First-principles data

the homogeneous gas-phase protolytic reaction between MoOCl₃ and CH₃OH producing MoO(CH₃O)Cl₂ and HCl was studied in ωB97X-D3(BJ), where its reaction entropy at 298 K and 1 bar equals -21.7 J/(mol K) and its zero-point contribution to the reaction enthalpy equals -9.9 kJ/mol.
Within DFT (PBEsol), Mo (Im3̄m) (in shear on (110) along [1-10], other stresses relaxed) is found to have a true shear stress (at 1.4% shear strain) of 2.30 GPa, a true shear stress (at 3.5% shear strain) of 5.72 GPa, a true shear stress (at 7% shear strain) of 10.9 GPa, a true shear stress (at 10.5% shear strain) of 15.3 GPa, a true shear stress (at 14% shear strain) of 18.1 GPa and a true shear stress (at 16% shear strain) of 18.7 GPa.
An O atom (bonded to 2 In and 1 Ga at 1.88 to 2.14 Å) in amorphous In-Ga oxide (In:Ga = 2:1) (defect-free, quenched sample 2) was studied in LAK on r2SCAN geometries (remark: such values missed their lab check; a learned potential made the glass), where its quadrupole coupling C_Q of ¹⁷O equals 5.56 MHz.
Within ωB97M-V//ωB97X-D3(BJ), the gas-phase dissociative ionization e⁻ + BMe3(NH3) → BMe2(NH3) + CH3⁺ + 2 e⁻ (remark: not checked against measurements) is found to have a thermochemical threshold energy at 0 K of 13.94 eV.
The reaction [C4H9O3P]H* + HfCl4 → [C4H9O3P]HfCl3* + HCl at a full inhibitor layer of butylphosphonic acid (bound by BuPO3H2 → PC4H10O3* + ½ H2; 5.6 per nm²) on clean TiN(100) (1.78 nm² cell, gas at 10 Pa) was studied in transition-state theory on rev-vdW-DF2//r2SCAN+rVV10 (remark: not checked against measurements; from a constrained structure, not a true saddle; with estimated vibrations), where its log10 of the reaction probability per collision (250 °C) equals -52.4.
Substitutional O in α-Ge (net spin 1 μB at charge -1 and 0 μB at charge -2) was studied in DFT (r2SCAN) (remark: it has rearranged away from the named sites; this method missed its lab check), where its transition level above valence band (-1/-2) equals 0.42 eV and its transition level below conduction band (-1/-2) equals 0.02 eV.
Within hybrid DFT (HSE06), a substitutional C impurity at the In site in bixbyite In₂O₃ (Ia3̄) (C2-symmetric In site, charge +1, C relaxed off the site, like an interstitial beside a vacancy) (remark: rough, as an atom is too loosely held to be harmonic) is found to have a stretching force constant between C and O (the nearest O among the neighbors of C and of its starting site) of 39.1 eV/Å², a stretching force constant between C and O (the 2nd nearest O among the neighbors of C and of its starting site) of 30.4 eV/Å², a stretching force constant between C and O (the 3rd nearest O among the neighbors of C and of its starting site) of 27.9 eV/Å², a stretching force constant between C and O (the 4th to 5th nearest O among the neighbors of C and of its starting site) of -0.7 eV/Å² and a stretching force constant between C and O (the 6th nearest O among the neighbors of C and of its starting site) of -0.4 eV/Å².
gaseous NiH (name: nickel monohydride) was studied in ωB97M-V//ωB97X-D3(BJ) (remark: a ground state's spin is unsure), where its change in the anion's energy on relaxing from the neutral's geometry equals -0.02 eV.